Calculated properties

the gas-phase silylation Ir(acac)(CO)2 + SiH4 → Ir(SiH3)(CO)2 + Hacac, Hacac: acetylacetone (enol), acac: acetylacetonate by r2SCAN-D4//ωB97X-D3(BJ) (remark: not checked against measurements) -> ΔH_TS (298 K, singlet, step 2 of 2, vs. separated reactants) 100.6 kJ/mol
gas-phase reaction C6H5NH2 + SiCl(OSiH3)3 → HCl + Si(OSiH3)3(NHC6H5), second reactant: a molecular model of a chloride; surface modeled: silica by PBE0-D3(BJ)//ωB97X-D3(BJ) (remark: not checked against measurements) -> ΔH_TS (298 K, singlet, step 2 of 2, vs. separated reactants) -4.0 kJ/mol
oxidative addition reaction Ru(C₆H₆) + H₂ → RuH₂(C₆H₆) in the gas phase by ωB97M-V//ωB97X-D3(BJ) (ωB97X-V for some structures) (remark: this method missed its lab check on activation energies; DFT didn't confirm the whole path) -> ΔH_TS (T = 298 K, triplet, step 2/2, rel. to separated reactants) -53.4 kJ/mol
the gas-phase ligand exchange Rh(CH2CHCH2)3 + SiH3N(CH3)2 → Rh(CH2CHCH2)2(N(CH3)2) + SiH3CH2CHCH2 by ωB97M-V//ωB97X-D3(BJ) (remark: not checked against measurements) -> ΔH_TS (298 K, singlet, step 2 of 2, vs. separated reactants) 127.7 kJ/mol